Crystal	Symmetry	Case	Functional	Remark	Result
β-Si$_3$N$_4$	No. 176	C$_\text{Si}$ defect, N↑ − N↓ equivalent to 0 μB at q = -2 and 1 μB at q = -3	DD-r2SCAN	one charge is never the lowest (negative U); such values missed their lab check	vertical photoionization energy for electron emission from charge state -3 2.95 eV; photon energy of vertical emission on hole capture at charge -3, if radiative 4.00 eV
ZrB$_2$	No. 191	gold impurity atoms dissolved, chemical potentials bounded by the elemental phases or spontaneous vacancy formation, competing compounds not considered	DFT (r2SCAN)	this method missed its lab check; may not be converged with the cell's size; this route is in doubt	Q (V_Zr mechanism, equilibrium, Zr-rich, from the most stable site) 12.91 eV; Q (V_Zr mechanism, equilibrium, B-rich, from the most stable site) 6.14 eV
the gas-phase dissociation AlCl3(NMe3) → AlCl3 + NMe3	-	-	CCSD(T)//ωB97X-D3(BJ)	not checked against measurements	energy required to break the bond at T = 0 K 1.92 eV
bare Al(111)	-	etch step CH3Cl(g) → CH3 (on 1 Al) + Cl (on 1 Al) (CH3Cl breaking its C-Cl bond), 1.10 nm² cell	rev-vdW-DF2//r2SCAN+rVV10	not checked against measurements	forward activation barrier starting from the adsorbed reactant 0.60 eV; apparent activation barrier relative to the separated reactants 0.34 eV; activation energy of the reverse reaction 2.09 eV; maximum energy climb along the reaction path, from any state to a later one 0.60 eV
gas-phase dissociation Cu(acac)(C2Me2) → Cu(acac) + MeC≡CMe	-	C2Me2: 2-butyne, acac: acetylacetonato	ωB97M-V//ωB97X-D3(BJ)	not checked against measurements	energy required to break the bond at T = 0 K 1.53 eV
V_O–S complex near the a-HfO$_2$/a-SiO$_2$ interface	-	0.3 Å into the a-HfO$_2$ from interface 1	HISS	one site in one model; the glass itself may hold the carrier; the same calculation in HSE06 missed its lab check	0/-1 trap level above the valence band edge of amorphous HfO$_2$ 5.79 eV; -1/-2 trap level above the valence band edge of amorphous HfO$_2$ 6.27 eV
bare W(110)	-	surface W atom (bonded to 10 W, and to Cl and In of the adsorbate; 0.1 Å above the adsorbate-free surface's top heavy atom) beside reacted InCl3 (split into In (on W) and 3 × Cl (on W)), coverage 0.88 per nm²	r2SCAN+rVV10	other products may be lower	smallest bond length d(W–W) 2.68 Å; longest W–W bond 3.21 Å; W(surface)-Cl(adsorbate) bond distance 2.50 Å; W(surface)-In(adsorbate) bond distance 3.21 Å
the gas-phase dissociative ionization e⁻ + TiCl3(NCO) → TiCl2(NCO)⁺ + Cl + 2 e⁻	-	-	CCSD(T)//ωB97X-D3(BJ)	not checked against measurements; some of this molecule's thresholds have a large triples correction	reaction threshold energy from thermochemistry at 0 K 12.59 eV
ordered Ga$_{0.5}$Al$_{0.5}$Sb	No. 115	Pd$_\text{Ga}$ defect, chemically ordered alloy	DD-RSH-CAM	-	shortest Pd–Sb bond length, q = 0 2.58 Å; off-center displacement of Pd (charge state 0) 0.10 Å; shortest Pd–Sb bond length, q = -1 2.57 Å; off-center displacement of Pd (charge state -1) 0.01 Å; shortest Pd–Sb bond length, q = -2 2.58 Å; off-center displacement of Pd (charge state -2) 0.04 Å
zinc-blende AlAs	F-43m	In migration by the interstitial mechanism, path: the lowest for long-range travel, charge +3	DFT-PBEsol	a rival form or path lies close; not checked against measurements	lowest eigenvalue of the saddle-point elastic dipole tensor relative to the orientation-averaged ground state (positive for lattice expansion) -3.7 eV; intermediate principal value of the saddle-point elastic dipole tensor relative to the orientation-averaged ground state (positive = expansive) -1.7 eV; largest principal value of the saddle-point elastic dipole tensor relative to the orientationally averaged ground-state dipole tensor (positive for lattice expansion) 3.0 eV
α-Al2O3	R-3c	interstitial Co, charge +1, spin 1, about S6 symmetry, nucleus: Al with 6 O at 1.84 to 2.01 Å and 1 Co at 2.18 Å, 2.18 Å from the atom with the most spin, mean of 2 alike	r2SCAN on HSE06 geometries	the isotropic part lacks core polarization	isotropic ²⁷Al HFCC -17.1 MHz; ²⁷Al dipolar hyperfine coupling b (A$_∥$ = a$_{iso}$ + 2b) 0.96 MHz
interstitial Ir in amorphous Nb$_2$O$_5$	-	+1 charge state, average over supercells	r2SCAN+rVV10 on r2SCAN geometries	not checked against measurements; a learned potential made the glass	E$_m$ for migration 10 Å away from the lowest-energy site 2.33 eV
Ge(111):H with one H per top Ge	-	etch step (*Ge)2GeI2 → the surface without it + GeI2(g) (GeI2 leaving; once the site has reacted with 1 HI), periodic surface cell, 1.25 nm² in area	rev-vdW-DF2//r2SCAN+rVV10	r2SCAN+rVV10 missed its lab check on desorption	ΔE$_r$ for forming the separated products 1.46 eV
reaction AlH3(N(CH3)3)* → AlH2(N(CH3)3)* + H* on Al-terminated γ-TiAl(110) precovered with 17.5 Al per nm²	-	slab area 1.37 × 10⁻¹⁴ cm² per cell	harmonic transition-state theory on RPBE//rev-vdW-DF2	may be too fast, as any rise to the separated fragments isn't counted	log₁₀ of the forward rate constant k$_f$ (s⁻¹) at 200 °C 10.5; log₁₀ of the forward rate constant k$_f$ (s⁻¹) at 300 °C 11.1; log₁₀ of the forward rate constant k$_f$ (s⁻¹) at 400 °C 11.4; base-10 logarithm of the reactive sticking coefficient at 300 °C -2.4
zinc-blende GaP	-	Si$_\text{Ga}$-v$_\text{Ga}$ associate, q = -2	DFT (r2SCAN)	such values missed their lab check, which had only other elements; one k-point can split like atoms by about 0.3 eV	initial-state P 2p core-level binding energy shift relative to the pristine crystal for an atom 1.1 Å from the defect center -0.94 eV; initial-state contribution to the P 2p XPS binding-energy shift from the pristine crystal, averaged over 2 atoms 2.9 Å from the defect centre -1.38 eV; initial-state contribution to the P 2p XPS binding-energy shift from the pristine crystal, averaged over 2 atoms 3.0 Å from the defect centre -0.15 eV; initial-state contribution to the Ga 2p XPS binding-energy shift from the pristine crystal, averaged over 2 atoms 3.2 Å from the defect centre -0.53 eV; initial-state contribution to the Ga 2p XPS binding-energy shift from the pristine crystal, averaged over 2 atoms 3.3 Å from the defect centre -0.61 eV; initial-state P 2p core-level binding energy shift relative to the pristine crystal for an atom 3.8 Å from the defect center -1.42 eV
C vacancy with added 2 H near the interface of SiO2 on the polar faces of 4H-SiC	-	3.8 Å deep in 4H-SiC, interface 1, Si-face (0001) 4H-SiC/SiO$_2$	hybrid DFT (HSE06)	one site in one model	net magnetic moment (spin only) in charge state -1 1 Bohr magnetons; highest Hirshfeld atomic spin density, on Si, q = -1 0.17 Bohr magnetons